{"formula": "Cs2IrI2Cl4", "sg": "#139", "xc": "r²SCAN+rVV10", "states at the Fermi level per eV per atom of its element (Ir 5d)": 2.16, "states at the Fermi level per eV per atom of its element (I 5p)": 0.81, "states at the Fermi level per eV per atom of its element (Cl 3p)": 0.18}
{"formula": "MnFe6Co", "sg": "R-3m", "xc": "r2SCAN meta-GGA", "states at the Fermi level per eV per atom of its element (Mn 3d)": 0.51, "states at the Fermi level per eV per atom of its element (Fe 3d)": 0.37, "states at the Fermi level per eV per atom of its element (Co 3d)": 0.14}
{"formula": "lanthanum tin sulfide (La3SnS6)", "sg": "#36", "xc": "r²SCAN+rVV10", "states at the Fermi level per eV per atom of its element (La 5d)": 0.053, "states at the Fermi level per eV per atom of its element (La 4f)": 0.016, "states at the Fermi level per eV per atom of its element (Sn 5s)": 0.34, "states at the Fermi level per eV per atom of its element (Sn 5p)": 0.071, "states at the Fermi level per eV per atom of its element (S 3p)": 0.096}
{"formula": "V", "sg": "#223", "xc": "r2SCAN meta-GGA", "states at the Fermi level per eV per atom of its element (V 3d)": 0.68}
{"formula": "Nb3CTe3", "sg": "P21/m", "xc": "r2SCAN meta-GGA", "states at the Fermi level per eV per atom of its element (Nb 4d)": 0.59, "states at the Fermi level per eV per atom of its element (C 2p)": 0.059, "states at the Fermi level per eV per atom of its element (Te 5s)": 0.009, "states at the Fermi level per eV per atom of its element (Te 5p)": 0.20}
{"formula": "ordered Ba0.5Ca0.5Zn5", "sg": "#47", "xc": "r2SCAN meta-GGA", "states at the Fermi level per eV per atom of its element (Ba 5d)": 0.85, "states at the Fermi level per eV per atom of its element (Ca 3d)": 0.51, "states at the Fermi level per eV per atom of its element (Zn 3d)": 0.006}
{"formula": "AuGeTe", "sg": "#29", "xc": "r2SCAN meta-GGA", "states at the Fermi level per eV per atom of its element (Au 5d)": 0.22, "states at the Fermi level per eV per atom of its element (Ge 4s)": 0.15, "states at the Fermi level per eV per atom of its element (Ge 4p)": 0.35, "states at the Fermi level per eV per atom of its element (Te 5s)": 0.028, "states at the Fermi level per eV per atom of its element (Te 5p)": 0.60}
{"formula": "Ti8CN2", "sg": "#12", "xc": "r2SCAN meta-GGA", "states at the Fermi level per eV per atom of its element (Ti 3d)": 0.84, "states at the Fermi level per eV per atom of its element (C 2p)": 0.075, "states at the Fermi level per eV per atom of its element (N 2p)": 0.068}
{"formula": "intermetallic Hf2Fe", "sg": "#227", "xc": "r2SCAN meta-GGA", "states at the Fermi level per eV per atom of its element (Hf 5d)": 0.52, "states at the Fermi level per eV per atom of its element (Fe 3d)": 0.52}
{"formula": "intermetallic TaFe4Ni", "sg": "#216", "xc": "r2SCAN meta-GGA", "states at the Fermi level per eV per atom of its element (Ta 5d)": 0.50, "states at the Fermi level per eV per atom of its element (Fe 3d)": 0.40, "states at the Fermi level per eV per atom of its element (Ni 3d)": 0.27}
{"formula": "CaRhIr2B2", "sg": "Cmmm", "xc": "r2SCAN meta-GGA", "states at the Fermi level per eV per atom of its element (Ca 3d)": 0.11, "states at the Fermi level per eV per atom of its element (Rh 4d)": 0.20, "states at the Fermi level per eV per atom of its element (Ir 5d)": 0.16, "states at the Fermi level per eV per atom of its element (B 2p)": 0.10}
{"formula": "intermetallic Fe3Rh13", "sg": "#38", "xc": "r2SCAN meta-GGA", "states at the Fermi level per eV per atom of its element (Fe 3d)": 0.56, "states at the Fermi level per eV per atom of its element (Rh 4d)": 1.05}
{"formula": "NpRh2Ge2", "sg": "I4/mmm", "xc": "r2SCAN meta-GGA", "states at the Fermi level per eV per atom of its element (Np 6d)": 0.59, "states at the Fermi level per eV per atom of its element (Np 5f)": 0.33, "states at the Fermi level per eV per atom of its element (Rh 4d)": 0.38, "states at the Fermi level per eV per atom of its element (Ge 4s)": 0.024, "states at the Fermi level per eV per atom of its element (Ge 4p)": 0.20}
{"formula": "intermetallic Ta5VMo6", "sg": "#71", "xc": "r2SCAN meta-GGA", "states at the Fermi level per eV per atom of its element (Ta 5d)": 0.37, "states at the Fermi level per eV per atom of its element (V 3d)": 0.59, "states at the Fermi level per eV per atom of its element (Mo 4d)": 0.58}
{"formula": "Ba2CaPt9", "sg": "R-3m", "xc": "r2SCAN meta-GGA", "states at the Fermi level per eV per atom of its element (Ba 5d)": 0.15, "states at the Fermi level per eV per atom of its element (Ca 3d)": 0.085, "states at the Fermi level per eV per atom of its element (Pt 5d)": 0.66}
{"formula": "calcium copper germanide (Ca2Cu3Ge5)", "sg": "#72", "xc": "r2SCAN meta-GGA", "states at the Fermi level per eV per atom of its element (Ca 3d)": 0.16, "states at the Fermi level per eV per atom of its element (Cu 3d)": 0.090, "states at the Fermi level per eV per atom of its element (Ge 4s)": 0.036, "states at the Fermi level per eV per atom of its element (Ge 4p)": 0.26}
{"formula": "intermetallic La3Cu2In4", "sg": "#12", "xc": "r2SCAN meta-GGA", "states at the Fermi level per eV per atom of its element (La 5d)": 1.17, "states at the Fermi level per eV per atom of its element (La 4f)": 0.067, "states at the Fermi level per eV per atom of its element (Cu 3d)": 0.11, "states at the Fermi level per eV per atom of its element (In 5s)": 0.022, "states at the Fermi level per eV per atom of its element (In 5p)": 0.29}
{"formula": "rubidium copper nickel chloride (RbCu2NiCl8)", "sg": "#147", "xc": "r²SCAN+U+rVV10", "states at the Fermi level per eV per atom of its element (Cu 3d)": 0.40, "states at the Fermi level per eV per atom of its element (Ni 3d)": 0.21, "states at the Fermi level per eV per atom of its element (Cl 3p)": 0.58}
{"formula": "potassium neptunium vanadium sulfide (K3NpV2S6)", "sg": "#12", "xc": "r2SCAN meta-GGA", "states at the Fermi level per eV per atom of its element (Np 6d)": 0.068, "states at the Fermi level per eV per atom of its element (Np 5f)": 0.57, "states at the Fermi level per eV per atom of its element (V 3d)": 2.72, "states at the Fermi level per eV per atom of its element (S 3p)": 0.10}
{"formula": "Mg2NbIr3", "sg": "Cmmm", "xc": "r2SCAN meta-GGA", "states at the Fermi level per eV per atom of its element (Nb 4d)": 0.17, "states at the Fermi level per eV per atom of its element (Ir 5d)": 0.28}
{"formula": "yttrium rhodium silicide (Y3Rh3Si2)", "sg": "#62", "xc": "r2SCAN meta-GGA", "states at the Fermi level per eV per atom of its element (Y 4d)": 0.60, "states at the Fermi level per eV per atom of its element (Rh 4d)": 0.31, "states at the Fermi level per eV per atom of its element (Si 3p)": 0.32}
{"formula": "lithium neodymium germanide (Li8Nd7Ge10)", "sg": "#65", "xc": "r2SCAN meta-GGA", "states at the Fermi level per eV per atom of its element (Nd 5d)": 0.24, "states at the Fermi level per eV per atom of its element (Ge 4s)": 0.007, "states at the Fermi level per eV per atom of its element (Ge 4p)": 0.18}
{"formula": "magnesium platinum germanide (Mg8Pt2Ge)", "sg": "#71", "xc": "r2SCAN meta-GGA", "states at the Fermi level per eV per atom of its element (Pt 5d)": 0.14, "states at the Fermi level per eV per atom of its element (Ge 4s)": 0.047, "states at the Fermi level per eV per atom of its element (Ge 4p)": 0.47}
{"formula": "tin iridium oxide (SnIrO4)", "sg": "#65", "xc": "r2SCAN meta-GGA", "states at the Fermi level per eV per atom of its element (Sn 5s)": 0.006, "states at the Fermi level per eV per atom of its element (Sn 5p)": 0.009, "states at the Fermi level per eV per atom of its element (Ir 5d)": 0.50, "states at the Fermi level per eV per atom of its element (O 2p)": 0.076}
{"formula": "Ti9C2N4", "sg": "#165", "xc": "r2SCAN meta-GGA", "states at the Fermi level per eV per atom of its element (Ti 3d)": 0.99, "states at the Fermi level per eV per atom of its element (C 2p)": 0.13, "states at the Fermi level per eV per atom of its element (N 2p)": 0.086}
{"formula": "scandium hafnium telluride (Sc2HfTe4)", "sg": "#12", "xc": "r²SCAN+rVV10", "states at the Fermi level per eV per atom of its element (Sc 3d)": 0.41, "states at the Fermi level per eV per atom of its element (Hf 5d)": 0.51, "states at the Fermi level per eV per atom of its element (Te 5s)": 0.001, "states at the Fermi level per eV per atom of its element (Te 5p)": 0.042}
{"formula": "intermetallic Ru2Sn13", "sg": "#2", "xc": "r2SCAN meta-GGA", "states at the Fermi level per eV per atom of its element (Ru 4d)": 0.56, "states at the Fermi level per eV per atom of its element (Sn 5s)": 0.072, "states at the Fermi level per eV per atom of its element (Sn 5p)": 0.28}
{"formula": "intermetallic Sr2AgGa5", "sg": "#63", "xc": "r2SCAN meta-GGA", "states at the Fermi level per eV per atom of its element (Sr 4d)": 0.38, "states at the Fermi level per eV per atom of its element (Ag 4d)": 0.037, "states at the Fermi level per eV per atom of its element (Ga 4s)": 0.045, "states at the Fermi level per eV per atom of its element (Ga 4p)": 0.27}
{"formula": "Y2Cu2Ga3", "sg": "Cmcm", "xc": "r2SCAN meta-GGA", "states at the Fermi level per eV per atom of its element (Y 4d)": 0.80, "states at the Fermi level per eV per atom of its element (Cu 3d)": 0.19, "states at the Fermi level per eV per atom of its element (Ga 4s)": 0.027, "states at the Fermi level per eV per atom of its element (Ga 4p)": 0.53}
{"formula": "intermetallic La4MgGa2", "sg": "#166", "xc": "r2SCAN meta-GGA", "states at the Fermi level per eV per atom of its element (La 5d)": 1.27, "states at the Fermi level per eV per atom of its element (La 4f)": 0.087, "states at the Fermi level per eV per atom of its element (Ga 4s)": 0.031, "states at the Fermi level per eV per atom of its element (Ga 4p)": 0.31}
{"formula": "vanadium copper silicide (VCuSi2)", "sg": "#129", "xc": "r2SCAN meta-GGA", "states at the Fermi level per eV per atom of its element (V 3d)": 0.59, "states at the Fermi level per eV per atom of its element (Cu 3d)": 0.022, "states at the Fermi level per eV per atom of its element (Si 3p)": 0.026}
{"formula": "scandium rhodium sulfide (Sc7Rh2S2)", "sg": "#44", "xc": "r2SCAN meta-GGA", "states at the Fermi level per eV per atom of its element (Sc 3d)": 0.80, "states at the Fermi level per eV per atom of its element (Rh 4d)": 0.18, "states at the Fermi level per eV per atom of its element (S 3p)": 0.026}